rock-salt caesium fluoride [Fm3̄m, cubic], valence-band holes; HSE06 with spin–orbit coupling; Seebeck coefficient (1e+18 cm⁻³ doping, 900 K): 896 μV/K; Seebeck coefficient (1e+19 cm⁻³ doping, 900 K): 698 μV/K; Seebeck coefficient (1e+20 cm⁻³ doping, 900 K): 500 μV/K; Seebeck coefficient (1e+21 cm⁻³ doping, 900 K): 305 μV/K
Ag2BeSiTe4 [I-4], electrons; r2SCAN with spin–orbit coupling; Seebeck coefficient (1e+18 cm⁻³ doping, 900 K): -600 μV/K; Seebeck coefficient (1e+19 cm⁻³ doping, 900 K): -410 μV/K; Seebeck coefficient (1e+20 cm⁻³ doping, 900 K): -227 μV/K; Seebeck coefficient (1e+21 cm⁻³ doping, 900 K): -97 μV/K
orthorhombic bismuth triselenide [Pnma, orthorhombic], negative charge carriers (e⁻); r2SCAN with spin–orbit coupling (remark: The undoped crystal's own electrons and holes change the coefficient by 10 μV/K or more up to 10¹⁹ per cm³ at 900 K, and the second set's often at heavier doping and lower temperature too. Those values hang on the gap, and on giving electrons and holes the same relaxation time. r2SCAN usually makes a gap too narrow. HSE06 gives these bands a gap of 0.99 eV); Seebeck coefficient (1e+18 cm⁻³ doping, 900 K): -272 μV/K; Seebeck coefficient (1e+19 cm⁻³ doping, 900 K): -404 μV/K; Seebeck coefficient (1e+20 cm⁻³ doping, 900 K): -237 μV/K; Seebeck coefficient (1e+21 cm⁻³ doping, 900 K): -84 μV/K
Rb₃AlO₃ [C2/m, monoclinic], negative charge carriers (e⁻); r2SCAN with spin–orbit coupling; Seebeck coefficient (1e+18 cm⁻³ doping, 900 K): -520 μV/K; Seebeck coefficient (1e+19 cm⁻³ doping, 900 K): -324 μV/K; Seebeck coefficient (1e+20 cm⁻³ doping, 900 K): -144 μV/K